Calculated properties

Q: What does SevenNet-0+D3(BJ) (machine-learned potential) give for triclinic C10H6Br6N2O2 (No. 2) (remark: doubtful: it relaxed to a cell whose proportions differ from the given one's by over 8%)?
A: The formation energy per atom is -0.23 eV atom⁻¹.

Task: estimate the LAK result for Al6N2P3As (P3m1) (remark: doubtful: it includes the strain energy of another functional's geometry).
Answer: formation energy per atom -0.65 eV atom⁻¹

Q: What does DFT-LDA give for orthorhombic YNi2B2 (No. 70)?
A: The formation energy per atom is -0.48 eV atom⁻¹.

Q: What does vdW-DF2 give for rhombohedral Ga2AsPO6 (No. 160) (remark: doubtful: it includes the strain energy of another functional's geometry)?
A: The formation energy per atom is -1.41 eV atom⁻¹.